With DFT-PBEsol, we obtain for Ti2AlC (R-3m, #166) a ΔEf of -0.72 eV per atom.

With PET-OMat-S (machine-learned potential), we obtain for Lu (P63/mmc, #194) ((11-20) plane strained biaxially by +2%) an elastic strain energy of 5.931 meV per atom and a ⟨σ∥⟩ (tension positive) of 1.612 GPa.

With DFT-r2SCAN, we obtain for In3VO4 (Imm2, #44) a harmonic mean of the directional hole effective masses of 0.378 m_e.

With SevenNet-0 (machine-learned potential), we obtain for ScInW2N6 (Pm, #6) ((100)-plane biaxial strain: -3%, cell clamped out of plane) an elastic strain energy of 15.16 meV per atom and a ⟨σ∥⟩ (tension positive) of -6.038 GPa.